Simulation summary

Calculations on triclinic Fe₂₁Mg₇NO₃₉Zn₂ (space group P1, #1) with HSE06 yield a calculated Eg (direct) of 2.14 eV.
Calculations on trigonal IrMnO₆Ti (space group P3̄1m, #162) with r2SCAN+U yield a formation energy from the elements of -1.97 eV/atom.
Calculations on trigonal C₆PbSi₂Ti₉ (space group P3̄m1, #164) with r2SCAN yield a modulus of rigidity of 113.1 GPa and an E-modulus of 280 GPa.
Calculations on tetragonal AsLiMn (space group P4/nmm, #129) with r2SCAN linear response yield a paramagnetic Curie temperature θp from linear-response theory of -3228 K.
Calculations on CuMg3SbF5 (space group Amm2) with r2SCAN+rVV10 yield a theoretical density of 3.93 g/cm^3, a formation energy with respect to competing phases of 306 meV atom⁻¹, an E_coh of 4.33 eV/atom and a total density of states (TDOS) at EF of 0.04 per eV per atom.
Calculations on defect chalcopyrite HgGa2S4 (space group I-4) with HSE06 yield a calculated Eg (direct) of 2.66 eV and a calculated SOC-corrected band gap of 2.64 eV. Experimentally, it has a smallest direct gap of 2.84 eV (thiogallate, 300 K, optical) and a band gap of 2.84 eV (300 K, same data interpreted as direct gap, unpolarized, optical measurements).
Calculations on monoclinic Cu₂O₆RhTi (space group P2₁, #4) with r2SCAN yield a largest site-resolved magnetic moment of 0.56 Bohr magnetons, a μ0M of 0.00 T, a magnitude of the spin polarization at the Fermi level of 0.00 % and a ferromagnetic stabilization energy relative to the lowest competing magnetic order of -48 meV per magnetic atom.
With r2SCAN, we obtain for tetragonal C₂CaCo₂Y (space group P4̄m2, #115) a formation energy from the elements of -0.15 eV/atom.
With r2SCAN+rVV10, we obtain for monoclinic AgPtSe₂ (space group P2₁/m, #11) a formation energy from the elements of -0.30 eV/atom.
Calculations on In2GeTe4 (space group P3) with r2SCAN+rVV10 yield a net magnetization of 0.00 Bohr magnetons per atom.
Calculations on Zn3In2O4 (space group R3m) with r2SCAN yield a formation energy from the elements of -1.35 eV/atom.
Calculations on trigonal AlBiF₄Se₂ (space group P3, #143) with r2SCAN+rVV10 yield a mean atomic volume of 18.9 A^3/atom.
Calculations on tetragonal Be₄LiP₃ (space group I4mm, #107) with AFQMC on cohesion (with the RPA's size correction) yield a cohesive energy from auxiliary-field quantum Monte Carlo of 3.71 eV/atom and a correlation fraction of the cohesive energy (E_coh^corr/E_coh) of 37 %.
Calculations on TiV3N4 (space group P63/mmc) with r2SCAN yield a calculated bandgap of 0.00 eV.
Calculations on tetragonal CoNi₂P (space group I4̄, #82) with r2SCAN+rVV10 yield a theoretical density of 8.24 g/cm^3, a formation energy with respect to competing phases of 47 meV atom⁻¹, an E_coh of 4.96 eV/atom and a total density of states (TDOS) at EF of 0.70 per eV per atom.
With r2SCAN+DMFT at 600 K with a fixed double counting, we obtain for Fe9BeAl17 (space group I4mm) (double counting: fixed, bands: r2scan, kelvin: 600) a share of the density of states projected onto magnetic ions at the poorer gap edge in dynamical mean-field theory (0 if there is no gap or a wide band sets it) of 0.00 %.